{"formula": "monoclinic O6PmSe2Tl", "sg": "#15", "xc": "r2SCAN meta-GGA", "effective mass of electrons [m₀]": 1.30}
{"formula": "trigonal Ag2Cs3F9", "sg": "#164", "xc": "r2SCAN meta-GGA", "effective mass of electrons [m₀]": 3.50}
{"formula": "orthorhombic AuOSY", "sg": "#17", "xc": "r2SCAN meta-GGA", "effective mass of electrons [m₀]": 1.00}
{"formula": "monoclinic MnO8P2W", "sg": "#11", "xc": "r2SCAN+U", "effective mass of electrons [m₀]": 3.50}
{"formula": "K3NaTe4", "sg": "Immm", "xc": "r2SCAN+rVV10", "effective mass of electrons [m₀]": 0.26}
{"formula": "orthorhombic Li6O11Sr3Ta2", "sg": "#51", "xc": "r2SCAN meta-GGA", "effective mass of electrons [m₀]": 1.40}
{"formula": "orthorhombic H5OsY", "sg": "#63", "xc": "r2SCAN meta-GGA", "effective mass of electrons [m₀]": 0.71}
{"formula": "C2H4N3O4PZn", "sg": "Pca21", "xc": "r2SCAN+rVV10", "effective mass of electrons [m₀]": 2.90}
{"formula": "monoclinic (H3O)HSO4 (sulfuric acid monohydrate)", "sg": "#14", "xc": "r2SCAN+rVV10", "effective mass of electrons [m₀]": 0.54}
{"formula": "triclinic FeP3", "sg": "#2", "xc": "r2SCAN meta-GGA", "effective mass of electrons [m₀]": 1.60}
{"formula": "orthorhombic Nb2O11Te3", "sg": "#18", "xc": "r2SCAN meta-GGA", "effective mass of electrons [m₀]": 6.80}
{"formula": "orthorhombic Ba2S3Sr", "sg": "#71", "xc": "r2SCAN+rVV10", "effective mass of electrons [m₀]": 0.44}
{"formula": "triclinic CrLi4NbO12Te2", "sg": "#1", "xc": "r2SCAN meta-GGA", "effective mass of electrons [m₀]": 0.96}
{"formula": "monoclinic Ag3O8PdSc3", "sg": "#12", "xc": "r2SCAN meta-GGA", "effective mass of electrons [m₀]": 1.50}
{"formula": "C13H8Br2INO", "sg": "P-1", "xc": "r2SCAN+rVV10", "effective mass of electrons [m₀]": 7.70}
{"formula": "monoclinic PuS3Tl2", "sg": "#11", "xc": "r2SCAN+rVV10", "effective mass of electrons [m₀]": 12.00}
{"formula": "monoclinic Br8MoRbTl2", "sg": "#10", "xc": "r2SCAN+U+rVV10", "effective mass of electrons [m₀]": 1.90}
{"formula": "hexagonal AlO3Rh", "sg": "#194", "xc": "r2SCAN meta-GGA", "effective mass of electrons [m₀]": 1.50}
{"formula": "rhombohedral Cl6IrLi2Na", "sg": "#146", "xc": "r2SCAN meta-GGA", "effective mass of electrons [m₀]": 5.20}
{"formula": "orthorhombic FeMgO4Sc", "sg": "#74", "xc": "r2SCAN+U", "effective mass of electrons [m₀]": 6.30}
{"formula": "orthorhombic AsCs5F2O4", "sg": "#38", "xc": "r2SCAN+rVV10", "effective mass of electrons [m₀]": 0.53}
{"formula": "monoclinic GePuRbTe3", "sg": "#11", "xc": "r2SCAN+rVV10", "effective mass of electrons [m₀]": 1.60}
{"formula": "rhombohedral H6RuU", "sg": "#166", "xc": "r2SCAN meta-GGA", "effective mass of electrons [m₀]": 3.80}
{"formula": "orthorhombic BrClOOs", "sg": "#44", "xc": "r2SCAN+rVV10", "effective mass of electrons [m₀]": 0.33}